First-principles data

NbZrPbTlO6 in No. 160, (01-12) facet / r²SCAN / surface energy γ: 0.81 J/m^2
KNaAl2Sb8 in P21/m, (10-1) surface / r²SCAN+rVV10 (remark: perhaps lowered by a distortion) / surface energy γ: 0.56 J/m^2
CuZr in No. 129, (001) facet / r²SCAN / surface energy γ: 1.73 J/m^2
Ni3CoP8 in No. 148, (02-21) facet, non-spin-polarized / r²SCAN / surface energy γ: 1.28 J/m^2
wurtzite AlP in P63mc, (21-30) surface / r²SCAN / surface energy γ: 0.95 J/m^2
NF3 in R3c, (10-17) surface / r²SCAN+rVV10 / surface energy γ: 0.07 J/m^2
AlTiOs2 in No. 123, (102) facet / r²SCAN / surface energy γ: 2.87 J/m^2
LiBO2 in Pbcm, (001) surface / r²SCAN / surface energy γ: 0.06 J/m^2
Bi2AlSr2LiH2 in No. 115, (113) facet / r²SCAN / surface energy γ: 0.60 J/m^2
(NO)(BF4) in P212121, (102) surface / r²SCAN+rVV10 / surface energy γ: 0.26 J/m^2
InGa4Al5Sb8As2 in P2, (321) surface / r²SCAN / surface energy γ: 0.61 J/m^2
platinum diarsenide in No. 205, (110) facet / r²SCAN / surface energy γ: 1.52 J/m^2
Ga2ZnIrRhRuGe2 in No. 34, (001) facet / r²SCAN / surface energy γ: 1.77 J/m^2
MgCd2Sb6 in I4122, (110) surface / r²SCAN+rVV10 (remark: may be polar) / surface energy γ: 0.69 J/m^2
LiTi2N3 in C2/c, (131) surface / r²SCAN / surface energy γ: 1.18 J/m^2
In7YN8 in No. 156, (11-20) facet / r²SCAN+rVV10 / surface energy γ: 1.67 J/m^2
ZnAg2Ba6 in No. 69, (021) facet / r²SCAN+rVV10 / surface energy γ: 0.52 J/m^2
MnY2O5 in No. 12, (310) facet / r²SCAN / surface energy γ: 1.31 J/m^2
TlSb2O6 in No. 162, (0001) facet / r²SCAN+rVV10 (remark: perhaps lowered by a distortion) / surface energy γ: 0.25 J/m^2
SnAl2Te in No. 122, (001) facet / r²SCAN / surface energy γ: 0.68 J/m^2
OsRuW in No. 40, (100) facet / r²SCAN / surface energy γ: 2.68 J/m^2
LiTl2FeF6 in Fm-3m, (100) surface / r²SCAN / surface energy γ: 0.33 J/m^2
Cs4Te3S3 in No. 4, (101) facet / r²SCAN+rVV10 / surface energy γ: 0.26 J/m^2
PbCa3Se4 in No. 139, (100) facet / r²SCAN+rVV10 / surface energy γ: 0.49 J/m^2